{"compound": "WMo2Al", "space_group": "Fm-3m", "system": "neutral aluminum antisite on the molybdenum site (AlMo), 32-atom cell", "method": "DFT (r2SCAN)", "mean radial shift ⟨Δr⟩ of the defect's first neighbours (negative if inward) [Å]": 0.039, "largest displacement magnitude among host-lattice atoms [Å]": 0.055}
{"compound": "SnIn2GeP4", "space_group": "Fmm2", "system": "neutral germanium vacancy (VGe), 32-atom cell", "method": "DFT (r2SCAN)", "mean radial shift ⟨Δr⟩ of the defect's first neighbours (negative if inward) [Å]": -0.068, "largest displacement magnitude among host-lattice atoms [Å]": 0.310}